DFT results

## CdZnSSe (space group Pmm2), -1% biaxial strain in the (010) plane
PBE results
strain energy: 1.665 meV per atom
average in-plane stress (tensile positive): -0.960 GPa

## Sr₃Ti₂SnO₉ (space group P4/mmm), +3% biaxial strain in the (001) plane
PBE results
strain energy: 21.07 meV per atom
average in-plane stress (tensile positive): 8.525 GPa

## Ruddlesden–Popper Sr₃Ti₂O₇, -1.6% uniaxial strain along [110]
PET-OMat-S (machine-learned potential) results
strain energy: 2.353 meV per atom
uniaxial stress (+ tensile, − compressive): -3.567 GPa

## Ge2SiN4 (space group P21/m), +0.75% biaxial strain in the (001) plane
LDA results
strain energy: 1.616 meV per atom
average in-plane stress (tensile positive): 3.026 GPa

## TaNbMo4P6 (space group Cm), -4.5% biaxial strain in the (100) plane
PBEsol results
strain energy: 80.96 meV per atom
average in-plane stress (tensile positive): -19.51 GPa

## antiperovskite Sr3SnO (space group Pm-3m), -3% uniaxial strain along [110], other dimensions held
PBE+D3(BJ) results
strain energy: 8.098 meV per atom
uniaxial stress (+ tensile, − compressive): -3.340 GPa

## InGa₂N₃ (space group P3m1), +3% biaxial strain in the (0001) plane, other dimensions held
PET-OMAD-S+D3(BJ) (machine-learned potential) results
strain energy: 25.20 meV per atom
average in-plane stress (tensile positive): 10.09 GPa

## HfTi2VO8 (space group P2), -1% uniaxial strain along [010]
PET-OMat-S (machine-learned potential) results
strain energy: 0.551 meV per atom
uniaxial stress (+ tensile, − compressive): -1.410 GPa

## InLiO (space group P4/mmm), +1.6% biaxial strain in the (110) plane, other dimensions held
PET-MAD-S 1.6 (machine-learned potential) results
strain energy: 6.445 meV per atom
average in-plane stress (tensile positive): 4.417 GPa

## Ga₃Al₃As₂Sb₄ (space group Cm), -1.6% biaxial strain in the (100) plane
PET-OMat-S (machine-learned potential) results
strain energy: 4.803 meV per atom
average in-plane stress (tensile positive): -1.780 GPa

## AlVSe₄, two-dimensional crystal, +1.5% biaxial strain in its plane
PBE results
strain energy: 3.481 meV per atom
average in-plane stress (tensile positive): 1.104 N/m

## SnBi4Te7 (space group P-3m1), +1.5% biaxial strain in the (0001) plane, other dimensions held
GFN1-xTB (tight binding) results
strain energy: 5.394 meV per atom
average in-plane stress (tensile positive): 1.821 GPa